Calculated properties

When a monoclinic PbCs2SbH(010) slab (space group P21/m, no. 11) (7.0 Å thick film) is calculated with HSE06, the calculated minimum direct band gap is 1.419 eV. When an orthorhombic SnBaS3(010) slab (space group Pnma, no. 62) (5.9 Å thick film) is calculated with HSE06, the calculated minimum direct band gap is 2.879 eV. When a tetragonal Cs2TeCl4I2(101) slab (space group I4/mmm, no. 139) (6.3 Å thick film) is calculated with GW (G0W0@PBEsol), the calculated minimum direct band gap is 4.690 eV. When Cs2PaF7 (space group C2/c) is calculated with HISS, the calculated minimum direct band gap is 7.374 eV. When a (101)-oriented film of PtTe (~14 Å thick, outermost Te replaced by Se) is calculated with PBEsol (remark: doubtful: the gap is so narrow that the bands may be crossed or inverted), the calculated minimum direct band gap is 0.600 eV. When a (001)-oriented film of YbLiO2 (~7 Å thick, outermost Yb replaced by Y) is calculated with HSE06 (remark: doubtful; 4f levels left out), the calculated minimum direct band gap is 4.481 eV. When monoclinic TlHClBr (space group Cm, no. 8) is calculated with LDA, the calculated minimum direct band gap is 3.655 eV. We ran TM on the (110) surface of Ga4SiO8 (space group C2/m) (8.5 Å film) and found that its calculated minimum direct band gap is 2.367 eV. We ran r2SCAN on the (11-20) surface of InSbTe2 (space group R3m) (8.6 Å film) and found that its calculated minimum direct band gap is 0.974 eV. As measured, Mg3N2 (anti-bixbyite, Ia-3) has a band gap of 2.8 eV. We ran sX-LDA on Mg3N2 (space group R-3c) and found that its calculated minimum direct band gap is 1.886 eV. When a (10-10)-oriented film of LaLi3As2 (approximately 11 Å thick) is calculated with MS-PBEl, the calculated minimum direct band gap is 0.660 eV. We ran HSE06 on a monoclinic CdAg2SiS3Se(010) slab (space group Cm, no. 8) (7.8 Å thick film) and found that its calculated minimum direct band gap is 2.512 eV.